First-principles data

r2SCAN gives the (110) facet of CsCl-type caesium iodide (d_slab = 12.7 Å) an EA of 1.0 eV. When CsI (Pm-3m) is measured, the electron affinity is 0.1 eV.

PBE gives Na₂HCl in C2/m (+0.5% biaxial epitaxial strain on (10-10), i.e. {211} referred to the cubic parent cell) a lattice parameter a of 6.510 Å, a cell length b of 3.794 Å and a lattice parameter c of 6.563 Å.

EAM (force field) predicts that intermetallic FeNi₂ in I4/mmm has a K_0 of 278 GPa.

PBE gives the (11-20) surface of LaAuO2 in R-3m (7.8 Å film) a valence band maximum below the vacuum level of 4.3 eV.

PBEsol gives the (100) facet of D022 VPd₃ (d_slab = 7.6 Å) a surface formation energy of 2.2 J m⁻².

r2SCAN+SOC predicts that a slab model of the (100) surface of tin antimonide (approx. thickness 15 Å, Pb instead of the outermost Sn) has a N(E) within ~0.2 eV of E_F of 0.403 states/eV per atom.

PBE predicts that the (11-20) facet of indium gallium aluminum phosphide (InGaAlP₃) in P3m1 (d_slab = 8.0 Å) has a valence band maximum below the vacuum level of 5.5 eV.

r2SCAN gives Sb substituting for Ge (next to 4 Si) in Si5Ge4Sn in R3m (25% Sb) a N(E) within ~0.4 eV of E_F of 0.335 states/eV per atom.